## ZnSnS2 in P63mc, No. 186, using the SnZnSe2 cell parameters
vdW-DF-cx results
electron band mass: 0.46 m_0

## C18H12N2Se2 in C2, No. 5
rVV10 results
remark: doubtful
electron band mass: 1.65 m_0

## LiBGeS4 in C2, No. 5
r²SCAN results
remark: doubtful
electron band mass: 1.30 m_0

## AlNaS2 in P-3m1, No. 164
mTASK results
electron band mass: 0.44 m_0